Calculated properties

We ran transition-state theory on ωB97M-V//r2SCAN+rVV10 on tricarbonyl(trimethylenemethane)ruthenium adsorbed on a full inhibitor layer of aniline (bound by aniline → C6H6N* + H*; 1.7 per nm²) on adsorbate-free amorphous HfO2 (10 Pa gas pressure, 1.19 nm² cell) (remark: not checked against measurements; one patch of a glass that a learned potential made; with estimated vibrations) and found that its base-10 logarithm of the equilibrium fractional coverage of the intact adsorbate at 250 °C, without reactions is -6.4.